DFT results

Q: What does HSE06 (partly with r2SCAN force constants) + T-matrix and Boltzmann transport give for Fe on Si's site in 4H-SiC (P63mc) (4H polytype, hexagonal (h) Si site, neutral, 1e20 defects/cm³, averaged over directions) (remark: the same calculation in r2SCAN missed its lab check; from a small supercell, whose images affect the defect strongly)?
A: The reduction of the lattice thermal conductivity at 300 K is 43 % and the added thermal resistivity at 300 K is 1.6 m K/kW.

Task: estimate the r2SCAN + T-matrix and Boltzmann transport result for a substitutional sulfur atom in diamond (carbon) (charge +2, no free-carrier scattering, 1e20 defects/cm³) (remark: this method missed its lab check on dopants that give free carriers).
Answer: reduction of the lattice thermal conductivity at 300 K 59 % and added thermal resistivity at 300 K 0.61 m K/kW